GGA-PBE gives ZnCuIr3Li (P-6) a density of 14.42 g/cm³, an energy above competing phases of 68 meV/atom, a cohesive energy of 4.81 eV/atom and a states at Fermi level of 0.99 per eV per atom. an independent-particle absorption spectrum (r²SCAN, shifted to HSE06's gap) gives HgCu2Ba2O4 (C2/m) a birefringence at 589 nm of 0.115, a refractive index at 589 nm of 2.17 and a computed height of the onset of absorption above the band gap of 0.11 eV.